Benchmark for melilite-type Ba2FeGe2O7

Lattice constant a. Calculations give 8.586 Å with PBE+U and 8.51 Å with r2SCAN. Experiment gives 8.475 Å (melilite type, X-ray diffraction).

Lattice constant c. Calculations give 5.566 Å with PBE+U and 5.482 Å with r2SCAN. Experiment gives 5.496 Å (melilite type, X-ray diffraction).